Simulation summary

Na₅Hf₂F₁₃ (sodium hafnium fluoride) (#12), Ta dopant on a Hf site (TaHf)
functional: r2SCAN with HSE06 band edges
N_unpaired (q = +1): 0.00
N_unpaired (q = 0): 1
N_unpaired (q = -1): 2